Simulation summary

At the r²SCAN level, a Ga atom (bonded to 4 O; to 5 O without the defect; 2.40 Å from the defect) at an O vacancy (charge 0; the missing O was bonded to 3 Ga; nearest metals Ga at 1.6 Å, Ga at 1.7 Å, Ga at 2.4 Å, Ga at 2.8 Å and Ga at 3.2 Å) in amorphous In-Ga-Zn oxide (In:Ga:Zn = 1:4:1) (remark: not checked against measurements; a learned potential made the glass; with the core hole its sign may differ) shows an initial-state Ga 1s binding-energy shift (relative to its element's mean in the defect-free film) of 0.17 eV and an initial-state Ga 1s binding-energy shift (relative to the same atom without the defect) of 0.13 eV. At the PBEsol level, the band of the rock of CH3 bonded to Ga (3 modes per cell) at the reacting site after the step O-H* + GaMe3 → O-GaMe2* + CH4 on OH-terminated α-cristobalite SiO$_2$(101) with 4.9 single Si-OH groups per nm² (A$_{cell}$ = 1.6 nm²) (remark: not checked against measurements; the product may have lower forms; rough, from few k-points) shows an infrared intensity (per cell, summed over both in-plane directions) of 240 km/mol. According to ωB97X-D3(BJ), gaseous Ir(MeCp)(chd)⁻ (doublet, rearranged, anion of: (1,3-cyclohexadiene)(methylcyclopentadienyl)iridium) (remark: the ion is at best metastable) has a Hirshfeld charge on the Ir atom of 0.05 e and a Hirshfeld spin population on the Ir atom of 0.71. According to optB88-vdW//rev-vdW-DF2, the reaction BN(C(CH3)(NCH(CH3)2))(CH(CH3)2)* → iPr-amd* + B* on Cu(111) (iPr-amd: N,N'-diisopropylacetamidinate) (remark: not checked against measurements) has a reaction energy (each species adsorbed separately) of 2.04 eV. At the RPBE + defect scattering theory level, Mg on the Al site (MgAl) in tetragonal Al$_3$Zr (zirconium trialuminide) (I4/mmm, #139) (4c sublattice of Al, Strukturbericht D0_23) (remark: not checked against measurements) shows a residual resistivity in the dilute limit (averaged over directions) of 2.69 μΩ cm per at.%. At the LAK ΔSCF on r2SCAN geometries level, an In atom (with a share of the trapped electrons; neighbours O at 2.19, 2.19, 2.19 and 2.37 Å; nearest metal In at 2.86 Å; 2.92 Å from the defect) at an O vacancy holding one H (charge -1; as H on metal; the missing O was bonded to 1 In and 2 Zn; nearest metals Zn at 1.9 Å, Zn at 2.3 Å, Zn at 2.9 Å, In at 2.9 Å and Zn at 3.3 Å) in a-In–Ga–Zn–O with cation ratio In:Ga:Zn = 1:1:2 (remark: not checked against measurements; a learned potential made the glass; it may ionize in a larger cell; metals trap two of the electrons, and in HSE06 such forms are almost never as stable as charge +1; includes a lasting rearrangement of the glass; without the cell's charged background, about 0.2 eV higher per unit of positive charge) shows a core-level In 3d binding-energy shift (relative to its element's mean in the defect-free film) of -0.62 eV. According to B3LYP-D4/C-PCM, the intermediate in the aqueous cleavage of the Si-O bond of Si(OH)3-OPO(OH)2 (a cluster model of phosphosilicate glass) by H3PO4 (3 further explicit waters, etchant at 1 mol/L, associative path; at this point: adduct) has a Si-O distance (bond to the leaving group) of 1.684 Å. At the PBE0-D3(BJ)/SMD//B3LYP-D4 level, the aqueous cleavage of the Si-O bond of Si(OPO(OH)2)(OSiH3)2-OSiH3 (a cluster model of SiO2) by H3PO4 (3 extra explicit H2O, [etchant] = 1 M, associative pathway) (remark: this method missed its lab check; the change with temperature is unreliable) shows a log10 of the Eyring rate per bond in s⁻¹ (80 °C, 1 mol/L of etchant) of 5.5 and a log10 of the Eyring rate per bond in s⁻¹ (160 °C, 1 mol/L of etchant) of 5.3. According to r2SCAN+rVV10, ZB Al$_{0.67}$Sc$_{0.33}$N containing 16.7% lutetium (cation basis) (zero external stress, random alloy modelled by one Al$_{24}$Sc$_{16}$Lu$_8$N$_{48}$ SQS) has an effective coordination number of Al of 4.0, a mean bond length of Al of 1.926 Å, an effective coordination number of Sc of 4.0, a mean bond length of Sc of 2.084 Å, an effective coordination number of Lu of 4.0 and a mean bond length of Lu of 2.160 Å. According to ωB97X-D3(BJ), the entrance-channel complex of the gas-phase MoO$_2$Br$_2$ + SiH(NH$_2$)$_3$ → MoH(O)(OSi(NH$_2$)$_3$)Br$_2$ reaction (singlet; second reactant: a molecular model of a hydride on nitride; surface modeled: silicon nitride) has a Si-H distance (bond that the reaction breaks) of 1.48 Å, a Si-H Mayer bond order (bond that the reaction breaks) of 0.97, a Mo-H distance (bond that the reaction forms) of 3.68 Å, a Mo-H Mayer bond order (bond that the reaction forms) of 0.00, a Si-O distance (bond that the reaction forms) of 3.08 Å and a Si-O Mayer bond order (bond that the reaction forms) of 0.00. At the ωB97X-D3(BJ) level, gaseous GeOF2⁺ (doublet, cation of: difluorooxogermanium) shows a harmonic wavenumber (mode 1 of 6 in ascending order) of 184 cm-1, a harmonic wavenumber (mode 2 of 6 in ascending order) of 214 cm-1, a harmonic wavenumber (mode 3 of 6 in ascending order) of 218 cm-1, a harmonic wavenumber (mode 4 of 6 in ascending order) of 758 cm-1, a harmonic wavenumber (mode 5 of 6 in ascending order) of 870 cm-1 and a harmonic wavenumber (mode 6 of 6 in ascending order) of 894 cm-1. According to transition-state theory on optB88-vdW//r2SCAN+rVV10 (no better than guessing on published processes), the initial uptake of HfCl4 after the inhibitor hexafluoroacetylacetone (enol) (100 Pa; a full layer wherever it stays) on bare W(110) versus amorphous SiO2 with 4.1 OH per nm² (precursor at 10 Pa) (remark: r2SCAN+rVV10 missed its lab check on sticking probabilities; first steps on ideal surfaces, not a film's selectivity; one patch of a glass that a learned potential made; the limits are for a further step that takes 1 s or no time; the slab has a lower form; this approach missed its lab check on selectivity; uptake on W(110) is rough) has a lower limit of log10 of the uptake rate on W(110) over that on SiO2 (150 °C) of -4.4, a lower limit of log10 of the uptake rate on W(110) over that on SiO2 (250 °C) of -7.0, a lower limit of log10 of the uptake rate on W(110) over that on SiO2 (350 °C) of -8.6, a upper limit of log10 of the uptake rate on W(110) over that on SiO2 (150 °C) of 0.0, a upper limit of log10 of the uptake rate on W(110) over that on SiO2 (250 °C) of 0.0 and a upper limit of log10 of the uptake rate on W(110) over that on SiO2 (350 °C) of 0.1. At the rev-vdW-DF2 level, N(CH$_3$)$_2$ on Ni-terminated δ-Ni$_2$Si(100), indexed with b < a < c shows a net Bader charge on the adsorbate of -0.62 e, a work function change on adsorption (one adsorbate per 1.05 nm²) of -0.53 eV and a highest harmonic wavenumber of the adsorbate of 3022 cm-1. According to r2SCAN+rVV10 on r2SCAN geometries, the recoil ejection of SiH2 from the surface of H/Si$_{0.5}$Ge$_{0.5}$(100)-(2×1) (1 H per dimer atom) + HCl (1.6 nm⁻²) (kick along the outward normal to the group SiH2 as a whole, which has 1 Si-Si and 1 Si-Ge bonds to the surface and whose Si lies 1.87 Å below the highest atom, 1.22 nm² cell at 0 K) (remark: not checked against measurements) has a frozen-atom removal energy (to take neutral SiH2 far away with every atom frozen) of 5.11 eV. At the rev-vdW-DF2 level, Al(iPr-amd)Cl adsorbed on Al-terminated θ-CuAl2(001) (iPr-amd: N,N'-diisopropylacetamidinate) (remark: this method missed its lab check) shows a formation energy (against Al(s), CH4(g), NH3(g), HCl(g) and H2(g)) of 3.16 eV. According to HSE06, F on the N site neighboring a Ga vacancy defect (FN–VGa) in GaN (gallium(III) nitride) (μ$_{tot}$(q = +2) = 1 μB, μ$_{tot}$(q = +1) = 2 μB) (remark: the spin is unsure; may be a broken-symmetry spin state; such values missed their lab check) has an emission width at 0 K (electron capture at charge +2) of 0.31 eV. According to optB88-vdW//rev-vdW-DF2, the reaction SiI3* → SiI2* + I* on Si-terminated tetragonal MoSi2(112) (remark: not checked against measurements; a pose with a barely broken bond is lower) has a reaction energy (each species adsorbed separately) of -0.41 eV. According to ωB97M-V/SMD//B3LYP-D4, the first TS of the aqueous Si(OH)$_3$-NHSi(CH$_3$)$_3$ + H$_3$PO$_4$ reaction (Si-N bond breaking, cluster model of SiCN) (3 further explicit waters, etchant at 1 mol/L, associative path; at this point: Si-O forms) has a Si-N Wiberg bond order (bond to the leaving group) of 0.53, an intrinsic atomic orbital charge on the central Si of 1.87 e, an intrinsic atomic orbital charge on the leaving N of -0.93 e and a Si-O Wiberg bond order (forming bond) of 0.20. At the RPBE//rev-vdW-DF2 level, N2 adsorbed on Ir(111) precovered with 7.8 NH per nm² (1.03 nm² cell) (remark: the same calculation in rev-vdW-DF2 missed its lab check on clean surfaces; the layer rearranges into a higher form than its reference, and a lower one may exist) shows an adsorption energy (negative if bound) of 0.16 eV and a change in adsorption energy from the clean surface (positive if weaker) of 0.34 eV. At the r²SCAN level, Cl substituting for Si at the coincidence interface of tetragonal WSi2(110) with Si-terminated 3C-SiC(111) (site of lowest segregation energy, one solute atom per 0.71 nm², near-coincidence match of 4:9 surface cells, in-plane rotation 0.2°, misfit accommodated by straining SiC -1.7% and -2.5%) (remark: an idealized interface, with no sites tried inside the SiC) shows a shortest Cl-Si distance from the solute of 2.21 Å, a shortest Cl-W distance from the solute of 2.65 Å, a Bader charge of the Cl solute of -0.79 e, a Hirshfeld magnetic moment of the Cl solute of 0.00 μB and a Voronoi volume of the Cl solute of 16.4 Å³. At the PBE0-D3(BJ) level, gaseous WOF4(CO) shows a W-O distance (centre to ligand) of 1.667 Å, a W-F distance (centre to ligand) of 1.851 Å, a W-C distance (centre to ligand) of 2.705 Å, an intrinsic atomic orbital charge on the central W of 2.24 e and a Bader charge on the central W of 3.29 e. According to transition-state theory on r2SCAN+rVV10, the reaction O-[C4H12NSi]* + HfCp2Me2 → O-Hf(C5H5)2Me* + [C4H12NSi]Me (HfCp2Me2 = bis(cyclopentadienyl)dimethylhafnium) at a full inhibitor layer of bis(dimethylamino)dimethylsilane (bound by SiMe2(NMe2)2 + H* → SiC4H12N* + C2H7N; 1.7 per nm²) on a-HfO$_2$ (6.7 OH/nm²) (1.19 nm² surface unit cell, gas-phase pressure of 10 Pa) (remark: not checked against measurements; a higher saddle may lie on the way; from a constrained structure, not a true saddle; one patch of a glass that a learned potential made; with estimated vibrations) has a log10 of the prefactor of the reaction from the adsorbed state in s⁻¹ (250 °C) of 11.3 and a log10 of the rate constant of the reaction from the adsorbed state in s⁻¹ (250 °C) of -21.0. According to ωB97M-V//ωB97X-D3(BJ), the gas-phase dissociative electron attachment e⁻ + tBuOH → CH3C(CH2)(CH3)OH + H⁻ (parent molecule: tert-butanol) (remark: not checked against measurements) has a thermochemical threshold energy at 0 K of 3.58 eV. At the r²SCAN level, Si at the symmetric [1$\bar{2}$10] tilt grain boundary with (20$\bar{2}$1) boundary plane in hcp Ru (one solute per 0.72 nm² of boundary area) (remark: only its sign was checked against measurements; the host has moments that may be an artifact) shows a Rice-Wang change in the work of separation per solute atom (negative if embrittling) (solute at its most stable site on either fracture surface) of -0.92 eV and a change in the work of separation per area (solute at its most stable site on either fracture surface) of -0.21 J/m². At the ωB97M(2)//PBE0-D3(BJ) level, the gas-phase reaction Hf(MeCp)2Me(OMe) → Hf(MeCp)Me(OMe) + MeCp (remark: not checked against measurements) shows a bond dissociation enthalpy at 298 K of 413.5 kJ/mol. According to ωB97M-V//r2SCAN+rVV10 with a CCSD(T) cluster correction, the reaction GeH4(g) + Cl* → H* + GeH3Cl(g) (exchange with a surface group; the two bonds swap partners) at a surface Si atom on Si(110) surface covered with adsorbed chlorine (lateral cell area of 1.25 nm²) (remark: not checked against measurements; includes the strain of a crowded layer) has an activation barrier (from the adsorbed state) of 2.53 eV, a transition-state energy (relative to the separated reactants) of 2.34 eV, a reverse barrier (from the adsorbed products) of 2.83 eV and an overall barrier (largest rise from any state to a later one, desorption included) of 2.53 eV. According to r²SCAN, Zr on the Ti site (ZrTi) in tetragonal perovskite barium titanium oxide (remark: the perfect host is probably unstable at 0 K) has a distance from the Zr atom to its nearest neighbour, O (charge 0) of 2.04 Å and a displacement of the Zr atom from the lattice site (charge 0) of 0.07 Å. At the LC-ωPBE-D3(BJ)/SMD//B3LYP-D4 level, the aqueous cleavage of the Si-O bond of SiF3-OGe(OH)3 (a cluster model of SiGe's oxide) by HF with H3O⁺ (3 further explicit waters, etchant at 1 mol/L, its parts already together, associative path) (remark: this method missed its lab check; the change with temperature is unreliable) shows a log10 of the Eyring rate per bond in s⁻¹ (80 °C, 1 mol/L of preassociated etchant) of 4.8. At the r²SCAN level, N_2O≡Si dangling bond near the Si(001)/Si$_4$O$_5$N$_2$ interface (1.9 Å into the amorphous Si4O5N2 from interface 1, total charge 0, reaction: Si-H → bare Si + H on a nearby anion) (remark: one path at one site in one model; only H's modes are counted; not checked against measurements) shows a zero-point correction to the forward barrier (with hydrogen) of -0.099 eV, a zero-point correction to the forward barrier (with deuterium) of -0.070 eV, a zero-point correction to the reverse barrier (with hydrogen) of -0.152 eV, a zero-point correction to the reverse barrier (with deuterium) of -0.107 eV, a zero-point correction to the reaction energy (with hydrogen) of 0.052 eV and a zero-point correction to the reaction energy (with deuterium) of 0.037 eV. At the r²SCAN level, V on Al's site at the top of the slip by 1/6[11-2] on (111) in Al (Fm-3m) shows a distance from V to its nearest atom (on the site nearest the fault plane) of 2.72 Å, a distance from V to its nearest atom (far from the fault) of 2.773 Å and a relaxation volume (far from the fault) of -3.1 Å³. At the ωB97M-V/C-PCM//B3LYP-D4 level, the aqueous reaction H2O + SiH2(OH)(SiH2PH2) → SiH2(OH)2 + SiH3(PH2) (undissociated molecules at 1 mol/L in pure water, no explicit solvent) (remark: checked against only a few measurements) shows a Gibbs energy of reaction at 25 °C of -120.8 kJ/mol. At the ωB97M-V//ωB97X-D3(BJ) level, the gas-phase ion-pair formation e⁻ + AlHF2 → AlF2⁺ + H⁻ + e⁻ (remark: not checked against measurements) shows a thermochemical threshold energy at 0 K of 11.51 eV.